DFT results

Formula & Space group & Method & Remark & Lowest optical phonon at the zone centre (negative if imaginary) [cm⁻¹] \\
\hline
Co₈Au & I4/mmm, #139 & EAM (force field) & - & 116.3 \\
BaRh₂In₅ & Immm, #71 & PET-OMAD-S (machine-learned potential) & - & 34.07 \\
Hf4ZrRh & P4/mmm & PBEsol & - & 53.35 \\
Ni₃AgSn₂Sb & Cm, #8 & PBEsol & - & 78.46 \\
Ca₃Ga₂Ge₂ & Immm, #71 & PBEsol & - & 64.53 \\
Zr₂Mo₂C₃ & R3m, #160 & PET-OMAD-S (machine-learned potential) & - & 73.23 \\
Pd₆CuZn₂ & Fmmm, #69 & PBEsol & - & 106.7 \\
AgZnGaS₃ & Cm, #8 & SevenNet-0 (machine-learned potential) & - & 54.94 \\
Sn₂PtSe₆ & P3̄1m, #162 & optB88-vdW & - & 51.50 \\
LaZnGe2 & Cmcm & SevenNet-l3i5 (machine-learned potential) & - & 40.93 \\
Cs2TlCl5 & I4mm & PET-OMAD-S+D3(BJ) (machine-learned potential) & - & 27.53 \\
W₂Ga₂Al₇ & C2/m, #12 & PET-OMat-S (machine-learned potential) & - & 70.36 \\
ordered HfS₀.₅Se₁.₅ & P2₁/m, #11 & MACE-MPA-0+D3(BJ) (machine-learned potential) & - & 38.59 \\
Ti₆In₂N & P3̄m1, #164 & PET-OMat-S (machine-learned potential) & - & 98.76 \\
TiSnTaS₆ & Cm, #8 & rVV10 & - & 45.07 \\
In₃Ga₃STe₅ & Cm, #8 & rVV10 & - & 34.68 \\
ordered Hf₀.₇₅Ti₀.₂₅SSe & Cm, #8 & rVV10 & - & -89.09 \\
CuTa2O6 & Imm2 & PBEsol & - & 72.03 \\
BaPd₅Ga₂ & Immm, #71 & PBEsol & - & 70.33 \\
Sc₈RuCu₂ & C2/m, #12 & PET-OMAD-S (machine-learned potential) & - & 76.59 \\
SnTe₅ & P2/m, #10 & PBEsol & - & 29.86 \\
CuZn8 & I4/mmm & PET-MAD-S 1.6 (machine-learned potential) & - & 91.80 \\
RuCo₂GeSi₂ & P4mm, #99 & PBEsol & - & 98.76 \\
CaIn₂Ga₂ & I4/mmm, #139 & PET-OMat-S (machine-learned potential) & - & 31.09 \\
TiMoCu & P4/nmm, #129 & PBEsol & - & 119.0 \\
Cs₄RuO₄ & I4/m, #87 & MACE-MPA-0 (machine-learned potential) & not the ground state & 16.31 \\
Ni₃Sn₂Sb₂ & Cm, #8 & MACE-MPA-0 (machine-learned potential) & - & 88.31 \\
ordered Hf₀.₆Zr₀.₄S₀.₄Se₁.₆ & Cm, #8 & MACE-MPA-0+D3(BJ) (machine-learned potential) & - & 37.31 \\
Sc₅SiSe₄ & I4/m, #87 & PET-OMAD-S (machine-learned potential) & - & 92.74 \\
Ca2HgBr6 & C2/m & MACE-MPA-0+D3(BJ) (machine-learned potential) & - & 32.33 \\
Co₂NiAg & P4mm, #99 & EAM (force field) & - & 97.84 \\
Sc₃Ru₂IrAl₃ & P6̄2m, #189 & PBEsol & - & 92.84 \\